{"compound": "TaNbP2", "space_group": "P-6", "method": "DFT-PBEsol", "volume [Å³/atom]": 17.6}